Compound; Space group; System; Functional; Remark; Surface energy γ [J m⁻²]
MgHgSe2; Cm; (010) surface, slab thickness = 6.4 Å; LDA; doubtful: it includes the strain energy of another functional's geometry; 0.50
HfZrC; P3m1; (11-20) surface, slab thickness = 6.5 Å; r²SCAN+SOC; doubtful: it includes the strain energy of another functional's geometry; 2.46
CrTaC2; P4/mmm; (110) surface, slab thickness = 8.6 Å; r²SCAN+SOC; doubtful: it includes the strain energy of another functional's geometry; 1.77
HfTa2Mn3; P4/mmm; (110) surface, 6.5 Å film; r²SCAN; -; 2.46
InGaBi2; C2/m; (110) surface, slab thickness = 8.5 Å; r²SCAN; doubtful: it includes the strain energy of another functional's geometry; 0.39
Ni6SnTeSe; I4mm; (100) surface, slab thickness = 7.4 Å; HSE06; doubtful: it includes the strain energy of another functional's geometry; 1.22
MnZnF4; P21/c; (010) surface, 4.8 Å film; r²SCAN; not the ground state; 0.64
Cs2TaI6; Fm-3m; (111) surface, slab thickness = 6.6 Å; LDA; doubtful: it includes the strain energy of another functional's geometry; 0.11
Ni4ZnAl3; P4/mmm; (110) surface, slab thickness = 4.0 Å; AM05; doubtful: it includes the strain energy of another functional's geometry; 2.15
Pb4SSeTe2; C2/m; (010) surface, 8.8 Å film; PET-MAD-S 1.6 (machine-learned potential); -; 0.26
K2YO6I; Fm-3m; (110) surface, slab thickness = 5.8 Å; GGA-PBEsol; -; 1.10
Nb5AlSn2; I4/mcm; (101) surface, slab thickness = 4.6 Å; PET-OMat-S (machine-learned potential); -; 1.59